Computed values

Task: estimate the PBEsol+U result for NiCo2HfO6 [R3] (+1.6% biaxial strain in the (0001) plane) (remark: doubtful: the run may have ended in a false, metastable or unconverged electronic or spin state).
Answer: net magnetization 0.38 μB per atom

Q: What does DFT (LDA) give for PtRhFe [P4/nmm]?
A: The net magnetization is 0.93 μB per atom.